Computed values

With r²SCAN, we obtain for AlReO₄ (C2/m, monoclinic) a bulk modulus B of 264 GPa.
With r²SCAN, we obtain for Ta₂CSe (P3m1, trigonal) a bulk modulus B of 74 GPa.
With r²SCAN, we obtain for PtAlSi (P4₂/mmc, tetragonal) a bulk modulus B of 166 GPa.
Calculations on Nb2Ga2GeSi (Pm) with r²SCAN yield a bulk modulus B of 152 GPa.
With r²SCAN, we obtain for ZrCu4Si2 (P42/mnm) a bulk modulus B of 157 GPa.
With r²SCAN, we obtain for Cs₂PbHf₂O₆ (R3, rhombohedral) a bulk modulus B of 49 GPa.
Calculations on CsTi3InSn4 (P6/mmm) with r²SCAN+rVV10 yield a bulk modulus B of 66 GPa.
Calculations on Sr₄AcAsSe₄ (P4/nmm, tetragonal) with r²SCAN+rVV10 yield a bulk modulus B of 50 GPa.